Computed values

MACE-MPA-0 (machine-learned potential) run on GaCuPdHf (F-43m) finished: bulk modulus = 138 GPa
PBEsol run on Zn2HgTe3 (C2221) finished: bulk modulus = 47 GPa
PBEsol run on calcium nitride bromide (R-3m) finished: bulk modulus = 61 GPa
PBEsol run on BiYLi2Te4 (P2/m) finished: bulk modulus = 35 GPa